Computed values

Task: estimate the LDA result for monoclinic In3La2Te6Y (010) (C2/m, No. 12) (13.3-Å-thick slab).
Answer: IP 3.99 eV

Q: What does LDA give for the (100) surface of Rb2MnHgCl6 (Fm-3m) (10.8 Å film) (remark: not the ground state)?
A: The IP is 5.37 eV.

Q: What does HISS give for a free-standing 2D crystal of monoclinic S7Se3Sn3Zr2 (Cm, No. 8) (1 monolayer)?
A: The IP is 7.09 eV.

Task: estimate the r²SCAN result for trigonal As2BGa (11-20) (P3m1, No. 156) (3.7-Å-thick slab).
Answer: IP 5.60 eV

Task: estimate the LDA result for a sheet of Sn2PtS4Se2 (remark: doubtful).
Answer: IP 6.15 eV

Q: What does HISS give for alpha-C3Mg2 (001) (3.7-Å-thick slab)?
A: The IP is 4.44 eV.

Q: What does HLE16 give for a sheet of AlPS4 (C2/m) (2 layers)?
A: The IP is 7.83 eV.

Task: estimate the HSE06 result for the (100) surface of SrO2 (Immm) (10.5 Å film).
Answer: IP 4.13 eV

Q: What does LDA give for orthorhombic La2MgO4 (110) (Cmce, No. 64) (5.0-Å-thick slab)?
A: The IP is 4.68 eV.

Q: What does r2SCAN+D3(BJ)-ATM give for monoclinic BeMgSe2 (010) (Cm, No. 8) (5.8-Å-thick slab)?
A: The IP is 6.17 eV.

Q: What does r2SCAN+rVV10 give for tetragonal HfNiSi2Ti (100) (I-4m2, No. 119) (3.8-Å-thick slab)?
A: The IP is 3.46 eV.

Q: What does LDA give for a (010)-oriented film of Br3CaIn (about 14 Å thick, with thallium in place of the outermost indium)?
A: The IP is 5.57 eV.

Task: estimate the PBEsol result for monoclinic LaO3Ti (001) (C2/m, No. 12) (5.8-Å-thick slab).
Answer: IP 2.90 eV

Task: estimate the r²SCAN result for tetragonal Mg5S4Se (100) (I4/mmm, No. 139) (5.6-Å-thick slab).
Answer: IP 4.19 eV

Task: estimate the r²SCAN result for a free-standing 2D crystal of B2C8CuN8.
Answer: IP 9.04 eV

Q: What does HSE06 give for tetragonal H2PdRb2 (001) (I4/mmm, No. 139) (19.0-Å-thick slab)?
A: The IP is 2.15 eV.

Task: estimate the PBEsol result for orthorhombic HfS3SeSn (110) (Imm2, No. 44) (15.6-Å-thick slab).
Answer: IP 6.02 eV

Task: estimate the HSEsol result for orthorhombic BeSe2Zn (100) (Pmn21, No. 31) (9.5-Å-thick slab).
Answer: IP 6.47 eV

Task: estimate the rSCAN result for monoclinic Al5As2P3 (100) (C2, No. 5) (17.6-Å-thick slab).
Answer: IP 5.36 eV

Task: estimate the r²SCAN result for the (100) surface of Ga5P2Sb3 (Imm2) (8.3 Å film).
Answer: IP 5.07 eV

Q: What does PBEsol give for tetragonal AsBaCu (110) (I41md, No. 109) (4.7-Å-thick slab)?
A: The IP is 2.81 eV.

Q: What does PBEsol give for monoclinic As2GaIn5Sb4 (100) (C2, No. 5) (13.4-Å-thick slab)?
A: The IP is 4.53 eV.

Q: What does r²SCAN give for orthorhombic O3SnZn (010) (Pnc2, No. 30) (15.6-Å-thick slab)?
A: The IP is 6.09 eV.

Task: estimate the r²SCAN result for a (100) film of InAlO3 (about 10 Å thick (on the ordered crystal's own axes), with S for the outermost O).
Answer: IP 6.90 eV